Q: What does r2SCAN meta-GGA give for LiTlNd2Mo4O16 in C2/c?
A: The formation enthalpy is -2.52 eV atom⁻¹.

Q: What does r2SCAN meta-GGA give for Fe5Co3 in Cmmm?
A: The logarithmic derivative of the magnetic moment with respect to volume is 0.39 and the hydrostatic bulk modulus is 202 GPa.

Q: What does r2SCAN+U+rVV10 shifted to the HSE06 gap give for Na3VCl6 in C2?
A: The long-wavelength index of refraction is 1.68, the optical permittivity ε_opt is 2.83, the refractive index at a wavelength of 589 nm is 1.72, the birefringence in the long-wavelength limit is 0.011, the birefringence at 589 nm is 0.011 and the constringence is 28.

Task: estimate the HSE06 hybrid DFT result for Cs2Bi2SnS6 in C2/m.
Answer: theoretical bandgap energy 2.03 eV

Q: What does HSE06 hybrid DFT give for RbRa2Ni2F9 in R3m?
A: The theoretical direct band gap is 6.39 eV and the theoretical E_g (with SOC) is 6.34 eV.

Q: What does r2SCAN meta-GGA give for YSc2Hf in C2/m?
A: The nearest-neighbour Hf–Hf distance is 2.86 Å, the Sc–Hf nearest-neighbor distance is 3.07 Å and the Y–Hf nearest-neighbor distance is 3.16 Å.

Task: estimate the r2SCAN meta-GGA result for Sc4AuGaO in Cmcm.
Answer: Sc 3d orbital occupancy per atom 1.8, mean energy of the filled scandium 3d states measured from the Fermi level -2.14 eV, Au 5d orbital occupancy per atom 9.5, mean energy of the filled gold 5d states measured from the Fermi level -5.31 eV, Ga 4s orbital occupancy per atom 1.3 and mean energy of the filled gallium 4s states measured from the Fermi level -6.49 eV

Task: estimate the r2SCAN meta-GGA result for BaBe(AsO4)F in Cc.
Answer: absolute value of the nuclear quadrupole coupling constant of beryllium 0.058 MHz, highest-frequency Be NQR line 0.029 MHz, principal component of the electric field gradient at the arsenic site -3.98 ×10²¹ V/m², EFG asymmetry parameter η at the As site 0.09, absolute value of the nuclear quadrupole coupling constant of arsenic 29.9 MHz and highest-frequency As NQR line 15.0 MHz

Q: What does r2SCAN+rVV10 give for C16H22CdN4O8 in P-1?
A: The C 2p orbital occupancy per atom is 2.7, the normalized first moment of the occupied C 2p projected density of states about the VBM is -5.09 eV, the O 2p orbital occupancy per atom is 4.9 and the normalized first moment of the occupied O 2p projected density of states about the VBM is -3.24 eV.

Task: estimate the r2SCAN+rVV10 result for Hf5Te8 in C2/m.
Answer: Hf 5d orbital occupancy per atom 3.0, Te 5s orbital occupancy per atom 1.7, mean energy of the filled tellurium 5s states measured from the Fermi level -12.08 eV, Te 5p orbital occupancy per atom 4.4 and mean energy of the filled tellurium 5p states measured from the Fermi level -3.72 eV

Q: What does r2SCAN meta-GGA give for Zr3Au4Ge2 in P-62m?
A: The reflectivity at 450 nm is 53 %, the reflectivity at 550 nm is 51 %, the reflectivity at 633 nm is 48 % and the reflectivity at 650 nm is 48 %.

Q: What does r2SCAN+rVV10 give for C20H28NiS6 in P-1?
A: The Ni 3d orbital occupancy per atom is 8.6, the normalized first moment of the occupied Ni 3d projected density of states about the VBM is -1.80 eV, the C 2p orbital occupancy per atom is 3.2, the H 1s orbital occupancy per atom is 0.7, the normalized first moment of the occupied H 1s projected density of states about the VBM is -5.15 eV and the S 3p orbital occupancy per atom is 4.1.

Q: What does r2SCAN+rVV10 shifted to the HSE06 gap give for HgUI6 in P-1?
A: The theoretical absorption onset relative to the band gap is 0.15 eV, the E_onset (direct absorption, α = 10/μm) is 2.97 eV, the α_direct at λ = 589 nm is 0.00 per μm and the theoretical maximum power conversion efficiency of a 0.5 μm thick solar cell from direct absorption is 13.9 %.

Task: estimate the r2SCAN+rVV10 result for Rb2AuBi in Cmcm.
Answer: electron effective mass m* 0.27 m_e

Task: estimate the r2SCAN meta-GGA result for BaC2O4 in P-1.
Answer: average atomic basin volume of barium from Bader analysis 24.7 Å^3, average atomic basin volume of carbon from Bader analysis 5.3 Å^3 and average atomic basin volume of oxygen from Bader analysis 16.3 Å^3

Task: estimate the r2SCAN meta-GGA result for La3NiPt2ZnSn2 in Amm2.
Answer: average atomic basin volume of lanthanum from Bader analysis 21.4 Å^3, average atomic basin volume of nickel from Bader analysis 17.2 Å^3, average atomic basin volume of platinum from Bader analysis 27.3 Å^3, average atomic basin volume of zinc from Bader analysis 18.4 Å^3 and average atomic basin volume of tin from Bader analysis 24.8 Å^3